Calculated properties

At the AM05 level, ZnHf4C2P (P-6m2) shows a ΔH_f of -0.9 eV/atom.

According to SevenNet-l3i5 (machine-learned potential), Sn3Ge4S3Se4 (R3m) has a ΔH_f of -0.3 eV/atom.

At the optB86b-vdW level, Al6BSb7 (R3m) (remark: doubtful: it includes the strain energy of another functional's geometry) shows a ΔH_f of 0.0 eV/atom.

According to RPA@r²SCAN, AlNi2Nb (P4/mmm) has a ΔH_f of -0.4 eV/atom.

According to TPSS, KTl2TaO4 (Cm) (remark: doubtful: it includes the strain energy of another functional's geometry) has a ΔH_f of -1.8 eV/atom.

At the r²SCAN level, AgYCs2Br6 (Fm-3m) shows a ΔH_f of -1.9 eV/atom.

At the AM05 level, Al3Cu2AgZr2Sc (Amm2) shows a ΔH_f of -0.4 eV/atom.

According to optB86b-vdW, K2CaI4 (C2/m) (remark: doubtful: it includes the strain energy of another functional's geometry) has a ΔH_f of -1.9 eV/atom.

At the r²SCAN level, AlGa2InN2Sb2 (Pm) shows a ΔH_f of -0.1 eV/atom.

According to HSE, Cd6S2Te3Se (Cm) has a ΔH_f of -0.7 eV/atom.

At the mBEEF level, Zr2AgZn (P4/mmm) shows a ΔH_f of -0.2 eV/atom.

At the MACE-MPA-0 (machine-learned potential) level, SrMg4O5 (C2/m) shows a ΔH_f of -2.7 eV/atom.

At the r²SCAN+D3(BJ)-ATM level, Au4SrBaO4 (I-4m2) shows a ΔH_f of -1.3 eV/atom.

At the RPA@r²SCAN level, Al2Os2LaB (P4/mmm) (remark: doubtful: it includes the strain energy of another functional's geometry) shows a ΔH_f of -0.5 eV/atom.

At the LDA level, HgMgSiGeP4 (I-4) (remark: doubtful: it includes the strain energy of another functional's geometry) shows a ΔH_f of -0.2 eV/atom.

At the r²SCAN level, Al2AsSb (R3m) shows a ΔH_f of -0.4 eV/atom.

At the r²SCAN level, Al5P3As2 (C2) shows a ΔH_f of -0.7 eV/atom.

According to MS2, Sr4GeSe5 (I4) (remark: doubtful: it includes the strain energy of another functional's geometry) has a ΔH_f of -1.8 eV/atom.

According to r²SCAN, AgCo7 (Fm-3m) has a ΔH_f of 0.2 eV/atom.

At the r²SCAN level, Sn3ZnSr (I4mm) shows a ΔH_f of -0.3 eV/atom.

At the HSE level, Ti3SeS (Cmcm) shows a ΔH_f of -1.1 eV/atom.

According to PET-MAD-S 1.6 (machine-learned potential), ZrHfB4 (Pmma) ((2,2) superlattice) has a ΔH_f of -1.1 eV/atom.

At the LDA level, PtIrScZn (F-43m) shows a ΔH_f of -0.8 eV/atom.

At the LDA level, Al5CuO8 (F-43m) (remark: doubtful: it includes the strain energy of another functional's geometry) shows a ΔH_f of -3.0 eV/atom.